r2SCAN run on Hf3Zr2N4 (C2/m), at 2.5 GPa finished: lattice constant a = 10.56 Å, lattice constant b = 3.188 Å, lattice constant c = 7.897 Å, density = 11.07 g/cm³, mean distance to the nearest neighbour = 2.219 Å, shortest distance from Hf to its first shell of neighbours = 2.202 Å
PET-OMat-S (machine-learned potential) run on orthorhombic Hf4Ni3Co (Pmmm) finished: bulk modulus = 147 GPa
r2SCAN+D3(BJ) run on α-CF4, biaxial ε∥ = +1%, (001) plane finished: theoretical smallest direct gap = 10.49 eV
HSEsol run on Sn2HfS6, sheet, on the lattice of Sn2PtS6 finished: electron affinity = 5.35 eV
PBEsol run on Sb2SeS2, sheet, -1.5% biaxial strain in its plane finished: electron affinity = 4.25 eV
LDA (VWN) run on trigonal Tm2O2Se (P-3m1) finished: density of states within about 0.2 eV of the Fermi level = 4.518 states/eV per atom, spin polarisation near the Fermi level = -96.24 %, largest spin moment on one atom = 1.701 μB
LDA run on tetragonal CdSn2O3 (P4mm) (remark: doubtful: the gap is so narrow that the bands may be inverted) finished: electron effective mass = 0.68 electron masses
r2SCAN run on cubic Lu6Al2O (Fm-3m), using the Lu6In2O cell parameters finished: mean distance to the nearest neighbour = 2.565 Å, mean distance from the Al site to its 12 nearest neighbours = 3.327 Å
PBEsol run on monoclinic Al2SSeTe (Cm) finished: shear modulus (Hill average) = 17.78 GPa, Young's modulus (Hill average) = 44.18 GPa, Poisson's ratio (Hill average) = 0.242, longitudinal speed of sound in a polycrystal = 3.732 km/s, transverse speed of sound in a polycrystal = 2.176 km/s
PBEsol run on rhombohedral In5Al3N4As4 (R3m) finished: density of states within about 0.4 eV of the Fermi level = 0.090 states/eV per atom
r2SCAN+rVV10 run on rhombohedral CrSb2Se6 (R3) finished: volume = 25.7 Å³ per atom
r2SCAN+SOC run on monoclinic Mo2As3 (C2/m), biaxial ε∥ = -1.6%, (001) plane finished: density of states within about 0.2 eV of the Fermi level = 0.370 states/eV per atom
OFR2 run on Ag5GaAs (P4/mmm) finished: reflectance at 589 nm = 59.78 %, refractive index at 589 nm = 1.711, extinction coefficient at 589 nm = 3.109, refractive index at 193 nm = 1.077, extinction coefficient at 193 nm = 1.599
rVV10 run on C13H10P4O5 (C2) (remark: doubtful) finished: hole mass (harmonic mean over directions) = 2.923 m_e
r2SCAN run on hexagonal ZrCo6Ge4Si2 (P-6m2), biaxial ε∥ = +3%, (0001) plane finished: density of states within about 0.4 eV of the Fermi level = 0.580 states/eV per atom, energy relative to the unstrained cell = 22.60 meV/atom, mean in-plane stress, positive in tension = 9.277 GPa
HSE06 run on monoclinic ZnCd3S4 (Pm) finished: volume = 24.1 Å³ per atom